Simulation summary

Ba2MgAg7 in P-4m2 by DFT (r2SCAN) -> a 4.579 Å, c-axis length 11.98 Å
W7MoN8 in P2 by DFT (r2SCAN) -> a 5.698 Å, lattice constant b 4.940 Å, c-axis length 6.450 Å
B2 TiRu in Pm-3m, Sc(Ru), 12.5% Sc by DFT (r2SCAN) -> a 3.099 Å, ⟨d_NN⟩ (dopant site, 8-fold coordination) 2.737 Å, per-atom volume change ΔV/V_0 3.236 %
W2MoVTe8 in Pmm2, Fe substituting for W (site 1 of 2), 1 in 4 by r²SCAN+rVV10 -> a 3.548 Å, lattice constant b 14.03 Å, c-axis length 6.188 Å, ⟨d_NN⟩ (dopant site, 6-fold coordination) 2.664 Å, per-atom volume change ΔV/V_0 -0.351 %